Relaxed structures from a DFT study of the ligand transfer F* + BCl3 → Cl* + BFCl2, which hands Cl to a top Li atom (originally bonded to 5 F) on LiF(100)

They can include metastable forms and reference structures, such as a clean host or a free molecule. Learned potentials proposed many of the starting structures, and made any amorphous part.

A slab (BCl3F75Li75), relaxed in r2SCAN+rVV10 with the first 60 atoms held:
154
Lattice="11.5842 0 0 -5.4514 10.2214 0 0 0 25" pbc="T T F"
F 0 0 6
F 2.726 0.682 6.001
F 5.452 1.363 6.001
F 8.177 2.044 6.001
F -0.681 2.726 6
F 2.045 3.407 6.001
F 4.77 4.088 6
F 7.496 4.77 6
F -1.363 5.451 6
F 1.363 6.133 6.001
F 4.089 6.814 6
F 6.814 7.496 6
F -2.044 8.177 6
F 0.682 8.859 6
F 3.407 9.54 6
Li 7.155 0.34 6.057
Li 9.881 1.022 6.057
Li 1.022 1.703 6.057
Li 3.748 2.385 6.057
Li 6.473 3.066 6.057
Li 9.199 3.748 6.058
Li 0.341 4.429 6.057
Li 3.066 5.111 6.057
Li 5.792 5.792 6.057
Li -3.066 6.473 6.057
Li -0.341 7.155 6.058
Li 2.385 7.836 6.057
Li 5.111 8.518 6.057
Li -3.748 9.199 6.057
Li -1.022 9.881 6.058
Li 0 0 7.998
F 7.155 0.341 8.009
Li 2.725 0.681 7.998
F 9.881 1.022 8.008
Li 5.451 1.363 7.999
F 1.023 1.704 8.008
Li 8.177 2.044 7.998
F 3.748 2.385 8.009
Li -0.682 2.725 7.998
F 6.474 3.067 8.008
Li 2.044 3.407 7.998
F 9.2 3.748 8.008
Li 4.77 4.088 7.998
F 0.341 4.429 8.008
Li 7.495 4.77 7.998
F 3.067 5.111 8.009
Li -1.363 5.451 7.998
F 5.793 5.792 8.008
Li 1.363 6.133 7.998
F -3.066 6.474 8.008
Li 4.088 6.814 7.998
F -0.34 7.155 8.008
Li 6.814 7.495 7.998
F 2.385 7.837 8.009
Li -2.045 8.177 7.998
F 5.111 8.518 8.008
Li 0.681 8.858 7.998
F -3.747 9.199 8.008
Li 3.407 9.54 7.998
F -1.022 9.881 8.008
F 11.58 0.003 9.995
Li 7.147 0.331 9.989
F 2.729 0.68 9.99
Li 9.892 1.015 9.987
F 5.462 1.366 10.001
Li 1.024 1.705 9.996
F 8.176 2.045 9.974
Li 3.748 2.381 9.998
F -0.691 2.723 9.998
Li 6.46 3.075 9.99
F 2.043 3.406 9.99
Li 9.205 3.76 9.99
F 4.775 4.086 9.996
Li 0.342 4.429 9.997
F 7.498 4.76 10
Li 3.062 5.113 9.992
F -1.367 5.443 9.997
Li 5.796 5.794 9.999
F 1.36 6.135 9.988
Li -3.068 6.473 9.999
F 4.089 6.817 9.99
Li -0.341 7.155 9.995
F 6.816 7.494 9.99
Li 2.387 7.836 9.997
F -2.041 8.175 9.989
Li 5.111 8.515 9.996
F 0.686 8.867 9.997
Li -3.743 9.196 9.993
F 3.405 9.55 9.998
Li -1.022 9.882 9.999
Li 8.17 2.05 11.845
F 7.176 0.376 12.027
Li 2.731 0.68 11.988
F 9.848 1.042 12.014
Li 5.461 1.362 12.017
F 1.021 1.697 11.97
F 3.748 2.385 11.973
Li -0.691 2.726 12.005
F 6.502 3.05 12.027
Li 2.041 3.406 11.987
F 9.179 3.714 12.027
Li 4.755 4.098 11.982
F 0.334 4.428 11.974
Li 7.501 4.763 12.022
F 3.055 5.118 11.961
Li -1.361 5.454 11.994
F 5.792 5.792 11.974
Li 1.36 6.135 11.987
F -3.06 6.47 11.976
Li 4.088 6.817 11.988
F -0.338 7.155 11.969
Li 6.819 7.491 11.989
F 2.383 7.843 11.973
Li -2.04 8.174 11.991
F 5.116 8.523 11.97
Li 0.68 8.855 11.994
F -3.742 9.196 11.969
Li 3.403 9.548 12.003
F -1.016 9.877 11.974
Li -5.436 10.212 11.981
Li 1.043 1.707 13.934
Li 3.731 2.378 13.947
F -0.695 2.699 13.94
F 4.714 4.122 13.938
Li 0.364 4.428 13.94
Li 3.056 5.117 13.928
Li 5.791 5.812 13.949
Li -3.072 6.493 13.945
Li -0.337 7.154 13.942
Li 2.396 7.816 13.939
Li 5.116 8.5 13.934
Li -3.738 9.193 13.937
F 3.422 9.565 13.939
Li -1.043 9.879 13.944
F 2.727 0.683 13.975
Li 10.021 0.938 13.983
F 5.454 1.346 13.961
Li 6.307 3.165 14.03
F 2.032 3.401 13.975
F 7.509 4.777 13.964
F -1.334 5.483 13.979
F 1.374 6.127 13.974
F 4.088 6.829 13.974
F 6.814 7.495 13.974
F -2.049 8.181 13.979
F 0.67 8.821 13.981
F -5.419 10.201 13.979
Li 7.079 0.198 14.064
Li 9.291 3.888 14.076
F 8.085 2.105 14.637
B 7.976 2.188 16.118
Cl 6.411 3.072 16.523
Cl 7.942 0.458 16.723
Cl 9.438 3.141 16.685

A slab (BCl3F75Li75), relaxed in r2SCAN+rVV10 with the first 60 atoms held:
154
Lattice="11.5842 0 0 -5.4514 10.2214 0 0 0 25" pbc="T T F"
F 0 0 6
F 2.726 0.682 6.001
F 5.452 1.363 6.001
F 8.177 2.044 6.001
F -0.681 2.726 6
F 2.045 3.407 6.001
F 4.77 4.088 6
F 7.496 4.77 6
F -1.363 5.451 6
F 1.363 6.133 6.001
F 4.089 6.814 6
F 6.814 7.496 6
F -2.044 8.177 6
F 0.682 8.859 6
F 3.407 9.54 6
Li 7.155 0.34 6.057
Li 9.881 1.022 6.057
Li 1.022 1.703 6.057
Li 3.748 2.385 6.057
Li 6.473 3.066 6.057
Li 9.199 3.748 6.058
Li 0.341 4.429 6.057
Li 3.066 5.111 6.057
Li 5.792 5.792 6.057
Li -3.066 6.473 6.057
Li -0.341 7.155 6.058
Li 2.385 7.836 6.057
Li 5.111 8.518 6.057
Li -3.748 9.199 6.057
Li -1.022 9.881 6.058
Li 0 0 7.998
F 7.155 0.341 8.009
Li 2.725 0.681 7.998
F 9.881 1.022 8.008
Li 5.451 1.363 7.999
F 1.023 1.704 8.008
Li 8.177 2.044 7.998
F 3.748 2.385 8.009
Li -0.682 2.725 7.998
F 6.474 3.067 8.008
Li 2.044 3.407 7.998
F 9.2 3.748 8.008
Li 4.77 4.088 7.998
F 0.341 4.429 8.008
Li 7.495 4.77 7.998
F 3.067 5.111 8.009
Li -1.363 5.451 7.998
F 5.793 5.792 8.008
Li 1.363 6.133 7.998
F -3.066 6.474 8.008
Li 4.088 6.814 7.998
F -0.34 7.155 8.008
Li 6.814 7.495 7.998
F 2.385 7.837 8.009
Li -2.045 8.177 7.998
F 5.111 8.518 8.008
Li 0.681 8.858 7.998
F -3.747 9.199 8.008
Li 3.407 9.54 7.998
F -1.022 9.881 8.008
Li 7.157 0.341 9.989
F 2.72 0.684 10.003
Li 9.881 1.026 9.997
F 5.445 1.368 9.989
Li 1.015 1.692 9.993
F 8.178 2.047 9.982
Li 3.759 2.378 9.991
F -0.671 2.728 9.993
Li 6.476 3.068 9.997
F 2.047 3.404 9.973
Li 9.198 3.746 9.997
F 4.766 4.093 10.001
Li 0.331 4.434 9.99
F 7.492 4.78 9.997
Li 3.072 5.12 9.99
F -1.364 5.453 9.999
Li 5.79 5.784 10
F 1.366 6.123 9.991
Li -3.062 6.472 9.998
F 4.093 6.807 10.002
Li -0.341 7.159 9.996
F 6.813 7.498 9.988
Li 2.384 7.835 9.995
F -2.054 8.177 9.998
Li 5.104 8.521 9.994
F 0.68 8.857 9.982
Li -3.74 9.207 10.001
F 3.416 9.535 9.988
Li -1.023 9.879 9.998
F -5.444 10.219 10.003
Li 2.042 3.398 11.857
Li 6.812 7.5 11.905
F 7.16 0.339 11.953
Li 2.733 0.697 12.017
F 9.878 1.024 11.957
Li 5.46 1.359 11.979
F 1.043 1.733 12.013
Li 8.182 2.043 11.976
F 3.723 2.402 12.01
Li -0.674 2.734 12.005
F 6.468 3.059 11.962
F 9.205 3.755 11.959
Li 4.763 4.076 12.004
F 0.373 4.412 12.008
Li 7.494 4.771 12.011
F 3.045 5.071 12.005
Li -1.364 5.453 11.99
F 5.802 5.816 12.021
Li 1.359 6.126 11.992
F -3.097 6.494 12.019
Li 4.094 6.823 12.01
F -0.341 7.149 11.959
F 2.386 7.838 11.954
Li -2.045 8.183 12.012
F 5.129 8.5 12.004
Li 0.685 8.859 11.975
F -3.762 9.181 12.025
Li 3.405 9.542 11.983
F -1.015 9.891 11.962
Li 6.126 10.209 12.007
F 11.526 0.013 13.928
Li 7.168 0.333 13.927
Li 9.859 1.041 13.932
F -0.691 2.753 13.944
Li 6.515 3.038 13.93
Li 9.188 3.721 13.935
F 4.745 4.071 13.946
F 7.505 4.699 13.946
F 1.359 6.133 13.932
F 4.034 6.828 13.948
Li -0.32 7.187 13.931
Li 2.359 7.844 13.924
F -1.976 8.205 13.948
Li -0.979 9.868 13.934
F 2.761 0.714 13.963
F 5.505 1.341 13.964
Li 0.897 1.575 14.015
F 8.189 2.03 13.959
Li 3.098 5.225 13.973
F -1.373 5.466 13.968
Li 5.751 5.658 14.027
Li -2.96 6.417 14.022
Li 4.987 8.587 14.027
F 0.699 8.857 13.959
Li -3.645 9.305 14.043
F 3.373 9.555 13.971
Li 3.907 2.307 14.066
Li 0.213 4.525 14.054
F 2.032 3.418 14.472
Cl 6.818 7.491 15.044
F 1.139 1.92 15.944
B 1.845 3.095 15.93
Cl 3.524 2.892 16.638
Cl 0.877 4.482 16.642

A slab (ClF74Li75), relaxed in r2SCAN+rVV10 with the first 60 atoms held:
150
Lattice="11.5842 0 0 -5.4514 10.2214 0 0 0 25" pbc="T T F"
F 0 0 6
F 2.726 0.682 6.001
F 5.452 1.363 6.001
F 8.177 2.044 6.001
F -0.681 2.726 6
F 2.045 3.407 6.001
F 4.77 4.088 6
F 7.496 4.77 6
F -1.363 5.451 6
F 1.363 6.133 6.001
F 4.089 6.814 6
F 6.814 7.496 6
F -2.044 8.177 6
F 0.682 8.859 6
F 3.407 9.54 6
Li 7.155 0.34 6.057
Li 9.881 1.022 6.057
Li 1.022 1.703 6.057
Li 3.748 2.385 6.057
Li 6.473 3.066 6.057
Li 9.199 3.748 6.058
Li 0.341 4.429 6.057
Li 3.066 5.111 6.057
Li 5.792 5.792 6.057
Li -3.066 6.473 6.057
Li -0.341 7.155 6.058
Li 2.385 7.836 6.057
Li 5.111 8.518 6.057
Li -3.748 9.199 6.057
Li -1.022 9.881 6.058
Li 0 0 7.998
F 7.155 0.341 8.009
Li 2.725 0.681 7.998
F 9.881 1.022 8.008
Li 5.451 1.363 7.999
F 1.023 1.704 8.008
Li 8.177 2.044 7.998
F 3.748 2.385 8.009
Li -0.682 2.725 7.998
F 6.474 3.067 8.008
Li 2.044 3.407 7.998
F 9.2 3.748 8.008
Li 4.77 4.088 7.998
F 0.341 4.429 8.008
Li 7.495 4.77 7.998
F 3.067 5.111 8.009
Li -1.363 5.451 7.998
F 5.793 5.792 8.008
Li 1.363 6.133 7.998
F -3.066 6.474 8.008
Li 4.088 6.814 7.998
F -0.34 7.155 8.008
Li 6.814 7.495 7.998
F 2.385 7.837 8.009
Li -2.045 8.177 7.998
F 5.111 8.518 8.008
Li 0.681 8.858 7.998
F -3.747 9.199 8.008
Li 3.407 9.54 7.998
F -1.022 9.881 8.008
Li 7.155 0.341 9.991
F 2.722 0.675 9.997
Li 9.883 1.022 9.994
F 5.45 1.364 9.986
Li 1.021 1.703 9.994
F 8.177 2.045 9.987
Li 3.749 2.385 9.993
F -0.68 2.725 9.986
Li 6.475 3.067 9.995
F 2.047 3.406 9.987
Li 9.197 3.747 9.995
F 4.774 4.095 9.997
Li 0.341 4.429 9.99
F 7.493 4.78 10.002
Li 3.067 5.112 9.994
F -1.371 5.456 9.995
Li 5.787 5.784 9.996
F 1.364 6.133 9.986
Li -3.06 6.47 9.996
F 4.099 6.816 10.001
Li -0.341 7.157 9.995
F 6.814 7.496 9.992
Li 2.386 7.834 9.995
F -2.055 8.175 10.002
Li 5.104 8.522 9.996
F 0.68 8.859 9.986
Li -3.743 9.207 9.996
F 3.415 9.535 9.995
Li -1.022 9.88 9.995
F 6.137 10.212 10.001
Li 6.813 7.496 11.9
Li 0.002 0 12.016
F 7.157 0.34 11.964
Li 2.73 0.688 11.991
F 9.878 1.022 11.964
Li 5.454 1.362 11.983
F 1.029 1.709 11.968
Li 8.177 2.042 11.979
F 3.749 2.385 11.971
Li -0.681 2.728 11.979
F 6.468 3.061 11.968
Li 2.044 3.408 11.978
F 9.204 3.749 11.965
Li 4.766 4.082 11.991
F 0.34 4.43 11.964
Li 7.494 4.769 12.017
F 3.065 5.103 11.967
Li -1.36 5.45 11.988
F 5.805 5.814 12.03
Li 1.361 6.132 11.979
F -3.094 6.49 12.03
Li 4.089 6.813 12.017
F -0.34 7.151 11.964
F 2.383 7.84 11.964
Li -2.044 8.18 12.016
F 5.136 8.502 12.028
Li 0.684 8.86 11.98
F -3.761 9.178 12.029
Li 3.404 9.541 11.988
F -1.02 9.889 11.967
Li 7.163 0.336 13.926
Li 9.884 1.046 13.923
Li 1.008 1.74 13.926
Li 3.746 2.386 13.934
Li 6.49 3.033 13.927
Li 9.197 3.725 13.924
Li 0.337 4.432 13.924
Li 3.031 5.109 13.926
Li -0.32 7.168 13.923
Li 2.366 7.822 13.923
Li -0.985 9.882 13.926
F -0.014 0.068 13.956
F 2.748 0.714 13.992
F 5.467 1.354 13.979
F 8.186 2.027 13.971
F -0.688 2.744 13.973
F 2.032 3.415 13.98
F 4.75 4.055 13.992
F 7.507 4.702 13.96
F -1.343 5.44 13.985
Li 5.718 5.667 14.023
F 1.344 6.131 13.972
Li -2.949 6.405 14.021
F 4.022 6.795 13.957
F -1.978 8.199 13.958
Li 4.994 8.59 14.019
F 0.701 8.859 13.971
Li -3.673 9.325 14.022
F 3.387 9.553 13.984
Cl 6.812 7.495 15.061
